DFT results

When hexagonal InCu (P6₃/mmc) (at 20 GPa) is calculated with r2SCAN meta-GGA, the atomic volume is 15.9 Å³ per atom. When Sn3InO (Pm-3m) (+2% biaxial strain in the (001) plane) is calculated with HSE06 hybrid DFT, the atomic volume is 23.5 Å³ per atom.